Computed values

SnSe2 (I-42d, #122)
functional: r²SCAN+rVV10
density ρ: 5.03 g/cm³
ΔE vs. competing phases: 67 meV per atom
cohesive energy: 3.33 eV per atom
experiment: SnSe2 (P-3m1): cohesive energy = 3.03 eV per atom (heats of formation); SnSe2 (trigonal, P-3m1): density = 6.01 g/cm³

Ga4BaK2Si8Te24 (P422, #89)
functional: r²SCAN+rVV10
density ρ: 4.52 g/cm³
ΔE vs. competing phases: 25 meV per atom
cohesive energy: 3.31 eV per atom

YRuSi2 (Cmcm)
functional: r2SCAN
density ρ: 5.80 g/cm³
ΔE vs. competing phases: 41 meV per atom
cohesive energy: 5.80 eV per atom
electronic density of states at the Fermi level N(EF): 0.39 per eV per atom

TlPdSi (P213, #198)
functional: r2SCAN
density ρ: 8.87 g/cm³
ΔE vs. competing phases: 283 meV per atom
cohesive energy: 3.67 eV per atom
electronic density of states at the Fermi level N(EF): 0.40 per eV per atom

TaSr2LiN3F (Pbca, #61)
functional: r2SCAN
density ρ: 5.87 g/cm³
ΔE vs. competing phases: -15 meV per atom
cohesive energy: 5.38 eV per atom

WTaAlMgN4 (Pmn21, #31)
functional: r2SCAN
density ρ: 10.29 g/cm³
ΔE vs. competing phases: 61 meV per atom
cohesive energy: 6.27 eV per atom

ordered Zn2In1.5Ga1.5As3Te2 (P1, #1)
functional: r²SCAN+rVV10
density ρ: 5.59 g/cm³
ΔE vs. competing phases: 42 meV per atom
cohesive energy: 3.02 eV per atom

KB4CN3 (P-6m2, #187)
functional: r2SCAN
density ρ: 1.77 g/cm³
ΔE vs. competing phases: 28 meV per atom
cohesive energy: 6.26 eV per atom

Al4BaS7 (Pmn21, #31)
functional: r2SCAN
density ρ: 2.82 g/cm³
ΔE vs. competing phases: -1 meV per atom
cohesive energy: 4.62 eV per atom

SnGa6ZnAs8 (F-43m, #216)
functional: r²SCAN+rVV10
density ρ: 5.40 g/cm³
ΔE vs. competing phases: 17 meV per atom
cohesive energy: 3.37 eV per atom

As6S5 (P1), no spin
functional: r²SCAN+rVV10
density ρ: 3.57 g/cm³
cohesive energy: 3.19 eV per atom

Sc3B4Sb (P-6m2, #187)
functional: r2SCAN
density ρ: 4.79 g/cm³
ΔE vs. competing phases: 129 meV per atom
cohesive energy: 5.75 eV per atom
electronic density of states at the Fermi level N(EF): 0.34 per eV per atom

ZrBe4N4 (P2/c, #13)
functional: r2SCAN
density ρ: 3.91 g/cm³
ΔE vs. competing phases: 140 meV per atom
cohesive energy: 5.68 eV per atom

YAlGeTe (P-3m1)
functional: r²SCAN+rVV10
density ρ: 4.96 g/cm³
ΔE vs. competing phases: 70 meV per atom
cohesive energy: 4.50 eV per atom
electronic density of states at the Fermi level N(EF): 0.18 per eV per atom

Cu3AsTe3Se (R3m, #160)
functional: r2SCAN
density ρ: 5.98 g/cm³
ΔE vs. competing phases: 32 meV per atom
cohesive energy: 3.06 eV per atom
electronic density of states at the Fermi level N(EF): 0.40 per eV per atom

Nb4NaC3S2 (P-3m1, #164)
functional: r2SCAN
density ρ: 6.07 g/cm³
ΔE vs. competing phases: 35 meV per atom
cohesive energy: 6.48 eV per atom
electronic density of states at the Fermi level N(EF): 0.32 per eV per atom

Li2RhSb (F-43m)
functional: r²SCAN+rVV10
density ρ: 6.63 g/cm³
ΔE vs. competing phases: 87 meV per atom
cohesive energy: 3.55 eV per atom
electronic density of states at the Fermi level N(EF): 0.44 per eV per atom

Ga2NiSe4 (P-3m1, #164)
functional: r²SCAN+rVV10
density ρ: 5.42 g/cm³
ΔE vs. competing phases: -12 meV per atom
cohesive energy: 3.72 eV per atom

CuNa4Cl5 (C2/m, #12)
functional: r2SCAN
density ρ: 2.46 g/cm³
ΔE vs. competing phases: 30 meV per atom
cohesive energy: 3.24 eV per atom

Al8IrNi8Si2 (R-3m, #166)
functional: PBEsol
density ρ: 6.69 g/cm³
ΔE vs. competing phases: 28 meV per atom
electronic density of states at the Fermi level N(EF): 0.28 per eV per atom

OsSi2P4 (Pc, #7)
functional: r2SCAN
density ρ: 5.37 g/cm³
cohesive energy: 4.83 eV per atom

In7GdSe20 (P1, #1)
functional: r²SCAN+rVV10
density ρ: 5.26 g/cm³
ΔE vs. competing phases: 74 meV per atom
cohesive energy: 3.29 eV per atom

Co4SiP3 (Pm, #6)
functional: r2SCAN
density ρ: 6.57 g/cm³
ΔE vs. competing phases: -5 meV per atom
cohesive energy: 4.73 eV per atom
electronic density of states at the Fermi level N(EF): 0.31 per eV per atom

ThTe2 (Pnma, #62)
functional: r²SCAN+rVV10
density ρ: 8.52 g/cm³
ΔE vs. competing phases: -43 meV per atom
cohesive energy: 5.17 eV per atom

VO2 (Imma)
functional: r²SCAN+U
density ρ: 4.17 g/cm³
ΔE vs. competing phases: 31 meV per atom
electronic density of states at the Fermi level N(EF): 0.04 per eV per atom
experiment: VO2 (P21/c): density = 4.65 g/cm³ (specific gravity)

In3Sc8Ca3S16 (R-3m, #166)
functional: r2SCAN
density ρ: 3.28 g/cm³
ΔE vs. competing phases: 43 meV per atom
cohesive energy: 5.06 eV per atom
electronic density of states at the Fermi level N(EF): 0.21 per eV per atom

PdV2O6 (P-1)
functional: r²SCAN+U+rVV10
density ρ: 5.03 g/cm³
ΔE vs. competing phases: 10 meV per atom

Sc3Cu2ZnN (Fd-3m)
functional: r2SCAN
density ρ: 5.49 g/cm³
ΔE vs. competing phases: 19 meV per atom
cohesive energy: 4.56 eV per atom
electronic density of states at the Fermi level N(EF): 0.72 per eV per atom

Mg2Ca6Sb2Te5 (R-3m, #166)
functional: r²SCAN+rVV10
density ρ: 4.21 g/cm³
ΔE vs. competing phases: 5 meV per atom
cohesive energy: 3.91 eV per atom

ordered SrZnSn0.5Si0.5 (Pmmn, #59)
functional: r2SCAN
density ρ: 4.81 g/cm³
ΔE vs. competing phases: 13 meV per atom
cohesive energy: 2.97 eV per atom
electronic density of states at the Fermi level N(EF): 0.18 per eV per atom

Cd2Be2TeSe3 (C2)
functional: r²SCAN+rVV10
density ρ: 5.42 g/cm³
ΔE vs. competing phases: 69 meV per atom
cohesive energy: 3.34 eV per atom

ZnI2 (P1, #1)
functional: r2SCAN
density ρ: 4.66 g/cm³
ΔE vs. competing phases: 45 meV per atom
cohesive energy: 1.99 eV per atom
experiment: ZnI2 (I41/acd): density = 4.7 g/cm³, cohesive energy = 132 kcal/mol